Simulation summary

hexagonal ordered Si0.5Sn0.5 [P63mc, no. 186] by r2SCAN0 => calculated minimum direct energy gap 1.913 eV